When the complex formed by Sc on the Si site and a C self-interstitial in 4H-silicon carbide (4H polytype, charge -2, spin 1/2, on the quasi-cubic site of Si, about Cs symmetry, nucleus: C with 4 Si at 1.87 to 1.90 Å, 3.04 Å from the atom with the most spin, mean of 2 alike) is calculated with HSE06 hybrid DFT, the principal ¹³C hyperfine coupling constant of smallest magnitude is 18.6 MHz, the intermediate-magnitude principal value of the ¹³C hyperfine tensor is 18.7 MHz, the largest-magnitude principal value of the ¹³C hyperfine tensor is 22.0 MHz and the core contribution to A_iso(¹³C) is -0.46 MHz.
When substitutional Ga in cubic diamond (carbon) (charge 0, spin 1/2, about C3v symmetry, nucleus: C with 4 C at 1.52 to 1.56 Å, 4.17 Å from the atom with the most spin, mean of 3 alike) is calculated with HSE06 hybrid DFT, the principal ¹³C hyperfine coupling constant of smallest magnitude is -0.07 MHz, the intermediate-magnitude principal value of the ¹³C hyperfine tensor is 0.13 MHz, the largest-magnitude principal value of the ¹³C hyperfine tensor is 7.53 MHz and the core contribution to A_iso(¹³C) is -2.46 MHz.